Calculated properties

a free-standing (001) film of 6 cation layers cut from monoclinic (P21/c) HfO2, 2×1 cell, bare, doped with 2 Gd for Hf and 1 O vacancy per 53 Å² cell, dopants in the outermost cation layer / PBEsol on r²SCAN+rVV10 geometries (remark: not checked against measurements; includes a lasting rearrangement of the host) / solution energy (taking up bixbyite Gd2O3 and giving off monoclinic HfO2) -0.325 eV per Gd / change on doping in the vacuum-level step (face near the dopants minus far face) -1.17 eV